Simulation summary

Task: estimate the HSE06 result for Ta5W2 in R-3m.
Answer: D(E) averaged from about 0.2 eV below to about 0.2 eV above EF 0.701 states/eV per atom

Task: estimate the BEEF-vdW result for Mn2FeCo in Amm2 (+0.5% biaxial strain in the (001) plane).
Answer: D(E) averaged from about 0.2 eV below to about 0.2 eV above EF 1.346 states/eV per atom

Task: estimate the MS-B86bl result for CrRh4 in I4/m (-3% (001) biaxial strain).
Answer: D(E) averaged from about 0.2 eV below to about 0.2 eV above EF 0.894 states/eV per atom, spin polarisation near the Fermi level 29.43 % and largest atomic spin magnetic moment 2.410 Bohr magnetons

Q: What does r2SCAN give for CuGeSe2 in R-3m?
A: The D(E) averaged from about 0.2 eV below to about 0.2 eV above EF is 0.538 states/eV per atom.